Simulation summary

compound	case	method	remark	ΔE$_{rxn}$ for the same dissociation from isolated reactants to the lowest-energy product located (not necessarily the bonding shown in the equation) [eV]
fluorinated anatase TiO2(001), with 4.7 terminal F per nm²	etch step HCl(g) → Cl (on 1 Ti) + H (on 1 O) (HCl splitting its H-Cl bond, starting over Ti and O), 1.28 nm² cell	rev-vdW-DF2//r2SCAN+rVV10	not checked against measurements; other bonds change too	-0.54